{"formula": "magnesium atom in place of scandium at the Σ5 [001](210) symmetric tilt grain boundary in L12 Al3Sc", "case": "one solute per 1.12 nm² of GB, occupying the most loosely packed Sc site", "xc": "DFT-r2SCAN", "remark": "not checked against measurements", "segregation energy from a substitutional site in bulk Al3Sc (negative if bound) [eV]": -0.45}